First-principles data

Calculations on Ga substituting for Au in BaCa2Au2 in I4/mmm (1 in 10) with HSE03 yield an electronic DOS in a window of about ±0.4 eV centered on the Fermi energy of 0.669 states/eV per atom.
Calculations on Ge substituting for Si (GeSi) in Hf3C2Si in P6_3/mmc, No. 194 (25% Ge-doped) with HSE12s yield an electronic DOS in a window of about ±0.4 eV centered on the Fermi energy of 0.230 states/eV per atom.
With PBEsol, we obtain for a neutral Fe vacancy (VFe) (next to 2 Fe, 6 Ga and 3 Mo) in MoFeGa in P-62m, No. 189 (supercell of 27 atoms) an electronic DOS in a window of about ±0.4 eV centered on the Fermi energy of 0.688 states/eV per atom, a spin polarization around the Fermi energy of 0.62 %, a total spin magnetic moment of the cell of 1.455 Bohr magnetons and a largest atomic spin magnetic moment of 0.516 Bohr magnetons.
With r2SCAN+SOC, we obtain for a neutral Ga vacancy (VGa) in Sc2Ga2Al in P4/mbm, No. 127 (supercell of 30 atoms) an electronic DOS in a window of about ±0.4 eV centered on the Fermi energy of 0.445 states/eV per atom.